Simulation summary

## h-boron nitride in P6₃/mmc, N-vacancy pair (N_B–V_B), experimental lattice parameters, q = 0, S = 1/2, approximately Cs symmetry
PBEsol on HSE06 geometries results
combined contribution of all boron atoms to the net spin magnetisation: 0.04 electrons
combined contribution of all nitrogen atoms to the net spin magnetisation: 0.96 electrons